Computed values

compound & symmetry & case & method & remark & result \\
\hline
alpha-Al2O3 & R-3c & Sc substituting for Al (Sc_Al), neutral, 1e20 defects/cm³ & HSE06 (partly with r2SCAN force constants) + T-matrix and Boltzmann transport & the same calculation in r2SCAN missed its lab check & mean phonon-defect scattering rate (2 THz) 0.19 ns⁻¹; mean phonon-defect scattering rate (3 THz) 1.1 ns⁻¹; mean phonon-defect scattering rate (4 THz) 4.8 ns⁻¹; mean phonon-defect scattering rate (6 THz) 97 ns⁻¹; mean phonon-defect scattering rate (8 THz) 98 ns⁻¹; mean phonon-defect scattering rate (12 THz) 84 ns⁻¹ \\
β-Si3N4 & P63/m & P on N's site, 6h N site, neutral, P relaxed off the site, 1e20 defects/cm³ & HSE06 (partly with r2SCAN force constants) + T-matrix and Boltzmann transport & the same calculation in r2SCAN missed its lab check; this method makes the pure crystal's conductivity far too high & mean phonon-defect scattering rate (2 THz) 0.40 ns⁻¹; mean phonon-defect scattering rate (3 THz) 6.3 ns⁻¹; mean phonon-defect scattering rate (4 THz) 25 ns⁻¹; mean phonon-defect scattering rate (6 THz) 120 ns⁻¹; mean phonon-defect scattering rate (8 THz) 110 ns⁻¹; mean phonon-defect scattering rate (12 THz) 97 ns⁻¹ \\
cubic diamond (C) & - & Te on a lattice site (Te_C), charge -1, 1 unpaired electron, Te relaxed off the site, no free-carrier scattering, 1e20 defects/cm³ & r2SCAN + T-matrix and Boltzmann transport & this method missed its lab check on dopants that give free carriers; leaves out scattering by the defect's spin or reorientation & mean phonon-defect scattering rate (4 THz) 12 ns⁻¹; mean phonon-defect scattering rate (6 THz) 350 ns⁻¹; mean phonon-defect scattering rate (8 THz) 610 ns⁻¹; mean phonon-defect scattering rate (12 THz) 170 ns⁻¹; mean phonon-defect scattering rate (16 THz) 210 ns⁻¹; mean phonon-defect scattering rate (24 THz) 200 ns⁻¹ \\
zinc-blende InP & F-43m & F on P's site, charge +2, F relaxed off the site, no free-carrier scattering, 1e20 defects/cm³ & HSE06 (partly with r2SCAN force constants) + T-matrix and Boltzmann transport & the same calculation in r2SCAN missed its lab check on dopants that give free carriers; the defect's scattering is probably a little low; rough, as a distortion around the defect is nearly unstable & mean phonon-defect scattering rate (0.5 THz) 0.45 ns⁻¹; mean phonon-defect scattering rate (1 THz) 21 ns⁻¹; mean phonon-defect scattering rate (1.5 THz) 97 ns⁻¹; mean phonon-defect scattering rate (2 THz) 66 ns⁻¹; mean phonon-defect scattering rate (3 THz) 67 ns⁻¹ \\